rhombohedral Bi2Se3 (R-3m), Y on Bi's site / r²SCAN+rVV10 / QTAIM charge of the Y atom with the defect in the 0 charge state 1.94 e